compound, system, theory, remark, closest approach of the molecule's Cu to any inhibitor H atom [Å], precursor Cu height above the top non-hydrogen atom of the undisturbed layer [Å], Bader net charge of the adsorbate [e]
amorphous SiO2 with 4.1 OH per nm², "bis(hexafluoroacetylacetonato)copper adsorbed on a full inhibitor layer of (dimethylamino)trimethylsilane (bound by SiMe3(NMe2) + H* → SiC3H9* + C2H7N; 2.8 per nm²), less one molecule per cell,, 1.45 nm² cell", r2SCAN+rVV10, one patch of a glass that a learned potential made; the slab has a lower form, 2.55, 1.8, -0.06